First-principles data

ScZn11Al in C2/m was studied in r²SCAN, where its Sc 3d orbital occupancy per atom equals 2.4, its DOS-weighted average of E − EF over occupied Sc 3d states equals -1.72 eV, its Zn 3d orbital occupancy per atom equals 10, its DOS-weighted average of E − EF over occupied Zn 3d states equals -8.03 eV, its Al 3p orbital occupancy per atom equals 3.6 and its DOS-weighted average of E − EF over occupied Al 3p states equals -4.40 eV.